DFT results

We ran DFT-PBE on Ga2ScB3N6 (P3m1) and found that its mh* (harmonic average over directions) is 0.634 m0.
When GaLuO3 (Cm) is calculated with vdW-DF-cx (remark: doubtful: the cells may differ in a second way, such as a distortion that only some of them made, so their differences needn't come from the stated change), the mh* (harmonic average over directions) is 2.992 m0.
We ran r2SCAN+D3(BJ) on ordered WS0.75Se1.25 (#156) ((0001) plane strained biaxially by +2%, remaining dimensions unchanged) and found that its mh* (harmonic average over directions) is 0.713 m0, its strain-induced change in total energy is 12.40 meV atom⁻¹ and its avg. in-plane stress (+ = tension) is 5.006 GPa.
When AlInCu2O4 (#12) ((010) plane strained biaxially by +1%, remaining dimensions unchanged) is calculated with DFT-PBEsol (remark: doubtful), the mh* (harmonic average over directions) is 3.247 m0.
When ScInO3 (#155) is calculated with DFT-PBE (remark: doubtful), the mh* (harmonic average over directions) is 1.458 m0.
When ordered W0.25Mo0.75Te2 (#25) is calculated with TASK (remark: doubtful), the mh* (harmonic average over directions) is 0.658 m0.
When Zn7Se2Te5 (#160) (biaxially strained by -2.4% in the (0001) plane) is calculated with revTPSS, the mh* (harmonic average over directions) is 0.243 m0.
When an isolated sheet of gallium telluride (GaTe) is calculated with DFT-PBE, the mh* (harmonic average over directions) is 0.323 m0.
We ran DFT (LDA) on W3MoSe4Te3S (Pm) (+3.38% shear strain between [100] and [010]) and found that its mh* (harmonic average over directions) is 1.137 m0.
When lead titanate (PbTiO3) (#160) is calculated with DFT-PBEsol, the mh* (harmonic average over directions) is 0.566 m0.
We ran GLLB-SC on ordered Al0.5Ga0.5P (#156) (biaxially strained by +2% in the (0001) plane) and found that its mh* (harmonic average over directions) is 0.321 m0.
We ran DFT-r2SCAN on Ag3PS4 (Pmn21) and found that its mh* (harmonic average over directions) is 0.971 m0.